Compound  Case  Theory  Hf-Cl distance (bond that the reaction breaks) [Å]  Hf-Cl Mayer bond order (bond that the reaction breaks)  H-N distance (bond that the reaction breaks) [Å]  H-N Mayer bond order (bond that the reaction breaks)  Hf-N distance (bond that the reaction forms) [Å]  Hf-N Mayer bond order (bond that the reaction forms)
HfCl$_{4}$···HN(CH$_{3}$)$_{2}$ reactant complex on the gas-phase protonolysis pathway to Hf(N(CH$_{3}$)$_{2}$)Cl$_{3}$ + HCl  spin singlet  ωB97X-D3(BJ)  2.35  1.06  1.02  0.94  2.41  0.39